First-principles data

Within r²SCAN+rVV10, manganese ditelluride (R$\bar{3}$m) is found to have a D(E$_F$) with spin-orbit interaction of 0.44 per eV per atom.